Calculated properties

r2SCAN+U run on MnGa2O4 (I-4), T = 300 K finished: lattice thermal conductivity within one 100 nm grain (a) = 7.5 W/(m K), lattice thermal conductivity within one 100 nm grain (b) = 7.5 W/(m K), lattice thermal conductivity within one 100 nm grain (c) = 10 W/(m K)
r2SCAN with spin–orbit coupling run on AgCd2AlTe4 (I-42m), p-type conduction finished: highest power factor over relaxation time (300 K) = 6.5 ×10¹⁰ W/(m K² s), highest power factor over relaxation time (600 K) = 19 ×10¹⁰ W/(m K² s), highest power factor over relaxation time (900 K) = 32 ×10¹⁰ W/(m K² s)